DFT results

| Crystal | Space group | Case | Theory | Result |
|---|---|---|---|---|
| NiCo4VS8 (nickel cobalt vanadium sulfide) | No. 160 | neutral cobalt vacancy (Vac_Co), 3a position, fractional coordinates 0, 0, 0.24, cobalt-rich environment | r2SCAN | defect formation energy without geometry optimisation 1.88 eV |
| Zn4TeSe3 | No. 160 | neutral selenium vacancy (VSe), 3a position, fractional coordinates 0, 0, 0.06, selenium-rich environment | r2SCAN+rVV10 | defect formation energy without geometry optimisation 4.66 eV; ΔM_tot 0.0 Bohr magnetons |
| BaAgSeF | No. 129 | neutral fluorine vacancy (VF), F-rich limit | r2SCAN | defect formation energy without geometry optimisation 6.54 eV; ΔM_tot 0.9 Bohr magnetons |
| SrAl4O7 (strontium aluminum oxide) | No. 15 | neutral oxygen vacancy (VO), at (0.12, 0.26, 0.67), Wyckoff 8f, μ_O at the O-rich limit | r2SCAN | defect formation energy without geometry optimisation 6.82 eV; ΔM_tot 0.0 Bohr magnetons |